[rVV10] W3Te5Se in #8 (remark: without LO-TO splitting): highest zone-center phonon frequency = 243 cm-1